Simulation summary

Formula; Space group; Case; measured; Theory; Result
Th₆AsS₄; C2/m, No. 12; -; -; r²SCAN, for the best-conducting or the mean polarisation; lowest plasmon energy (best-conducting or mean polarization) 3.01 eV
Li3Ti2O5; C2/m; -; -; r²SCAN+U; "crystal density 3.73 g/cc; formation energy with respect to competing phases 21 meV per atom"
Fe₇Co₂; P3̄m1, No. 164; (011̄3)-oriented surface; -; r²SCAN; electron work function 4.9 eV
TiTa3C2N2; R-3m; -; -; r²SCAN; volume per atom 11 Å³/atom
PaMnCSb; P4/nmm, No. 129; -; -; HSE06; computed minimum direct band gap 0.85 eV
InAlSb₂; I4̄2d, No. 122; -; -; r²SCAN+rVV10; volume per atom 32 Å³/atom
Ta₂N; P3̄m1, No. 164; -; Ta2N (phase not stated): bulk modulus 360 GPa; r²SCAN; bulk modulus B 292 GPa
TiRhBi; F-43m; -; -; r²SCAN; net spin moment 0.0 Bohr magnetons per atom